Calculated properties

* second intermediate in In–As bond cleavage of In(OH)2(H2O)-AsH2 (InAs cluster model) by H2SO4 in water, 3 further explicit waters, etchant at 1 mol/L, its parts already together, a path on which the metal first binds the new group; at this point: with the bond whole and a new group other than water on the metal: B3LYP-D4/C-PCM In-As bond distance (bond to the leaving group) 2.696 Å
* intermediate in the aqueous oxidation of the In-As bond of In(OH)2(H2O)-AsH2 (a cluster model of InAs) by Br2, 3 further explicit waters, etchant at 1 mol/L, multistep oxidation; at this point: with the bond whole and no new group other than water on the metal after the oxidant has split: B3LYP-D4/C-PCM In-As bond distance (bond to the leaving group) 2.931 Å
* the third transition state in the aqueous cleavage of the In-As bond of In(OH)2(H2O)-AsH2 (a cluster model of InAs) by acetic acid, 3 further explicit waters, etchant at 1 mol/L, a path on which the metal first binds the new group; at this point: In-O breaks: B3LYP-D4/C-PCM In-As bond distance (bond to the leaving group) 2.739 Å, imaginary-mode frequency νi (magnitude) 58 cm-1
* intermediate in the aqueous cleavage of the In-As bond of In(OH)2(H2O)-AsH2 (a cluster model of InAs) by water, 3 further explicit waters, in pure water, hydrolysis; at this point: with the bond whole and no new group other than water on the metal: B3LYP-D4/C-PCM In-As bond distance (bond to the leaving group) 2.791 Å